Computed values

WMoCu2Al8 (space group P312), neutral Mo on the Cu site (next to 9 Al and 3 W), 36-atom cell, from the pure elements
functional: DFT-LDA
remark: doubtful: it includes the strain energy of another functional's geometry
E_form: -1.54 eV

zinc-blende TiC (space group F-43m), neutral Cu interstitial, 54-atom cell
functional: HSEsol
calculated HOMO-LUMO energy gap ΔEHL: 0.000 eV
maximum site-projected spin moment: 0.040 μ_B

HfCo4As2 (space group P42/mnm)
functional: PET-OMat-S (machine-learned potential)
volume: 13.1 Å³ per atom

LaBiO3 (space group Pnma)
functional: HSE
calculated min. direct gap: 3.850 eV

CrCuAl (space group P4/nmm)
functional: DFT-LDA
density of states N(E) averaged over approximately EF ± 0.4 eV: 0.471 states/eV per atom

MgCdZn4S6 (space group R3)
functional: GW (G0W0@r²SCAN)
calculated widest DOS gap near the Fermi level EF: 3.508 eV
calculated HOMO-LUMO energy gap ΔEHL: 3.508 eV

CsMg2Cd2As3 (space group Pmmm), neutral Cd on the As site (8-fold site), 32-atom cell
functional: HSE
remark: doubtful
total spin magnetic moment of the cell: 0.000 μ_B
maximum site-projected spin moment: 0.000 μ_B

Y6P5As (space group C2/m), (010) surface, 6.0 Å film
functional: GGA-PBEsol
calculated Eg: 0.00 eV

Zr5Cu2Al (space group I4/mmm), (100) surface, 8.6 Å film
functional: HSE
density of states N(E) averaged over approximately EF ± 0.2 eV: 0.800 states/eV per atom

BaSrPtZn (space group R3m), (11-20) surface plane, 4.4 Å film
functional: GGA-PBEsol
surface energy γ: 0.55 J m⁻²

Pt2GeSi (space group Pmc21)
functional: GGA-PBEsol
θD from elastic constants: 304.7 K

CaIrO3 (space group Pnma), (001) surface, 5.3 Å film
functional: GGA-PBEsol
E_vac − EF: 4.40 eV

MgPd2Cu, (110) film, about 11 Å thick, with Au for the outermost Cu
functional: GGA-PBEsol
average nearest-neighbor distance ⟨dNN⟩: 2.594 Å
geometric thickness (center to center of the outermost atoms): 9.106 Å
nearest-neighbour distance from a substitution site to the rest of the slab: 2.684 Å

L12 Fe3Pt, Sn incorporated on the Fe sublattice, 1 in 24
functional: DFT-LDA
remark: doubtful: the cells may differ in a second way, such as a distortion that only some of them made, so their differences needn't come from the stated change
density of states N(E) averaged over approximately EF ± 0.4 eV: 1.196 states/eV per atom
spin polarization near the Fermi level: -36.59 %
total spin magnetic moment of the cell: 62.21 μ_B
maximum site-projected spin moment: 2.709 μ_B

AlGa5N5P (space group P1)
functional: r²SCAN
mh* (harmonic average over directions): 0.565 mₑ
median photon energy hν for optical transitions: 7.017 eV
formation energy referenced to the R3 phases of Al6N5P and Ga6N5P: 4.114 meV atom⁻¹

Mg4RhGa (space group I4/mcm), Pb incorporated on the Ga sublattice, 1 in 4
functional: TPSS
remark: doubtful: it includes the strain energy of another functional's geometry
substitution energy: 0.74 eV

BaYZn2Ge2 (space group P-3m1), (11-20) surface, 4.2 Å film
functional: r²SCAN+SOC
remark: doubtful: it includes the strain energy of another functional's geometry
surface energy γ: 1.00 J m⁻²

Sr2MgRhO6 (space group R-3)
functional: GGA-PBEsol
remark: not the ground state
density of states N(E) averaged over approximately EF ± 0.4 eV: 0.502 states/eV per atom
spin polarization near the Fermi level: -2.93 %
maximum site-projected spin moment: 0.920 μ_B

In3B3P5As (space group P3m1), Al incorporated on the In sublattice (site 2 of 3), 1 in 9
functional: r²SCAN
substitution energy: -1.41 eV

Al3BN2P2 (space group P3m1), (11-20) surface plane, 6.6 Å film
functional: HSE
calculated Eg: 2.46 eV

Mn3Ge (space group P6_3/mmc), Be incorporated on the Ge sublattice, 25% Be
functional: GGA-PBEsol
remark: doubtful: the cells may be in different spin or electronic states, so their differences needn't come from the stated change
lattice parameter a: 5.048 Å
c-axis length: 4.049 Å
mean dopant-site bond length (CN = 12): 2.481 Å
lattice volume change on a per-atom basis: -2.798 %

Si4GeSn3 (space group P3m1), neutral vacancy on the Si sublattice (site 3 of 4), 32-atom cell
functional: r²SCAN
avg. 1NN radial relaxation around the defect (+ outward, − inward): -0.562 Å
largest displacement of a host atom: 2.035 Å

Hf2Ge (space group I4/mcm), Ru substituting for Hf, 1 in 16
functional: r²SCAN
substitution energy: 1.38 eV

Cd2Zn3S3Se2 (space group R3m), (11-20) surface plane, 4.0 Å film
functional: HSE
E_vac − E_VBM: 6.60 eV